Cmc21 Bi2SiO5(100) on Pnma MoO3(100) / r²SCAN+rVV10 with HSE06 band edges / valence offset (film less substrate) 2.00 eV